According to HLE17, CaAsO3 in R-3 has a me* of 0.42 mₑ.
At the LAK level, Al7N2P5 in I-4m2 shows a me* of 0.33 mₑ.
According to HSE06+D3(BJ), C8H6N2S6 in P2_1/c (at 1.5 GPa) has a me* of 0.51 mₑ.
According to DFT (PBEsol), Sr3Ga3Ge2TaO14 in P321 (+3% biaxial strain in the (0001) plane, other dimensions held) has a me* of 0.40 mₑ.
According to DFT (PBEsol), LiFeBr2I2 in C2 (+0.75% biaxial strain in the (001) plane) has a me* of 4.86 mₑ.
At the DFT-LDA level, BaSr3SeTe3 in Amm2 (remark: doubtful) shows a me* of 0.32 mₑ.
At the rev-vdW-DF2 level, InAlS2 in Ima2 shows a me* of 0.34 mₑ.
According to r2SCAN+rVV10, MoSeTe in Cm has a me* of 0.79 mₑ.
At the TM level, NbSeSH in R3m (-3% uniaxial strain along [11-20]) (remark: doubtful) shows a me* of 0.66 mₑ.
At the BLYP level, SrPbO3 in Imma shows a me* of 0.43 mₑ.
At the mTASK level, chalcopyrite CdSiP2 (-1.6% uniaxial strain along [110]) shows a me* of 0.34 mₑ.
At the DFT (r2SCAN) level, AlB4N5 in Imm2 (remark: doubtful) shows a me* of 0.40 mₑ.